{"compound": "amorphous InGaZnO4 with a low mass density of 5.24 g cm⁻³", "system": "In atom (neighbours O at 2.07, 2.08, 2.16 and 2.18 Å; nearest metal In at 3.15 Å; 1.9 Å from the defect) at an O vacancy (charge +1; the missing O was bonded to 2 In and 1 Ga; nearest metals In at 1.9 Å, In at 2.0 Å, Ga at 2.1 Å, Ga at 2.9 Å and In at 3.5 Å)", "method": "LAK on r2SCAN geometries", "remark": "not checked against measurements; a learned potential made the glass; the isotropic part lacks core polarization; this form is never the stable one in HSE06", "isotropic hyperfine constant A_iso of ¹¹⁵In [MHz]": 998, "smallest-magnitude eigenvalue of the In-115 hyperfine matrix [MHz]": 935, "principal value of A(¹¹⁵In) with the second-largest magnitude [MHz]": 942, "A_max(¹¹⁵In) (hyperfine principal value of largest magnitude) [MHz]": 1118}